Ba4O12PbZr3 (Im-3m), uniaxially strained by +1.6% along [111]
functional: vdW-DF-cx
computed E_gap: 2.2 eV

CN (Pnnm), under biaxial strain of -3% in the (010) plane
functional: HISS
computed direct gap E_g,dir: 7.582 eV
energy relative to the unstrained structure: 40.14 meV per atom
mean biaxial stress (tension positive): -37.33 GPa

Al4As3In2P3 (P3m1), under biaxial strain of -2% in the (0001) plane
functional: HSE06
remark: without LO-TO splitting
maximum zone-center phonon frequency (no LO-TO splitting): 471 cm^-1

Br3IORbTa (P1)
functional: HSE06+D3(BJ)
remark: doubtful
average electron effective mass: 1.60 m₀

N2Nb2TiZr (Pm)
functional: WC
mean density of states in a window of roughly ±0.2 eV centred on E_F: 0.424 states/eV per atom

CoCu2 (P-3m1)
functional: HSE06
average volume per atom: 12 Å³/atom

MgSc2O4 (Cmcm)
functional: PBEsol
static dielectric constant κ: 64

AlAs2In4Sb3 (Imm2), keeping the Ga4AlSb3As2 lattice
functional: SevenNet-0 (machine-learned potential)
lowest zone-center optical phonon frequency (negative if imaginary): 26.53 cm^-1

AsP2SeY4 (P2/m)
functional: MACE-MPA-0 (machine-learned potential)
heat of formation: -1.7 eV per atom

KRbRuO2Cl4 (I-4m2)
functional: r2SCAN
remark: without LO-TO splitting
maximum zone-center phonon frequency (no LO-TO splitting): 911 cm^-1

Cu6In3Nb2Ta (Cmmm)
functional: r²SCAN+D3(BJ)+SOC
average volume per atom: 15 Å³/atom

Ir2NiPt (I-4m2), under biaxial strain of +0.75% in the (001) plane
functional: PET-OMat-S (machine-learned potential)
lowest zone-center optical phonon frequency (negative if imaginary): 129.9 cm^-1